When CaPd7 in Fm-3m is calculated with r²SCAN, the electrons per atom (filled shells, Pd 4d) is 9.4 and the band centre from the Fermi level (filled shells, Pd 4d) is -2.37 eV.